- C at the Σ13 (510)[001] STGB in bcc W, one solute atom per 0.77 nm²: DFT (r2SCAN) (remark: this method missed its lab check) minimum segregation energy over all sites, relative to an interstitial site in bulk W (negative if bound) -3.12 eV